Calculated properties

With HSE06, we obtain for Au2BaSe2 in I4_1/amd a calculated least direct gap of 2.23 eV, a calculated band gap with spin-orbit coupling of 2.14 eV and a calculated least direct gap with spin-orbit coupling of 2.15 eV.
With HSE06, we obtain for GdScH2Br4 in P-6m2 a calculated least direct gap of 3.72 eV.